Calculated properties

Task: estimate the HSE result for F at an interstitial site (F_i) in zirconia in Pca21 (remark: the guest may have taken a host atom's site).
Answer: nearest-neighbour F–Zr distance, charge state +1 2.14 Å